DFT results

Formula	Symmetry	Case	Functional	Average volume per atom [A^3/atom]
ZrW3TiC5	R3m	at 12 GPa	SevenNet-l3i5 (machine-learned potential)	10.5
ZrHfSi₂O₈	Amm2, no. 38	-	r2SCAN meta-GGA	11.1
ordered Hf₀.₇₅Zr₀.₂₅O₂	Amm2, no. 38	-	SevenNet-0 (machine-learned potential)	11.4
Al₈Cu₄Y	I4/mmm, no. 139	-1.5% axial strain in the [110] direction	GGA-PBE	15.3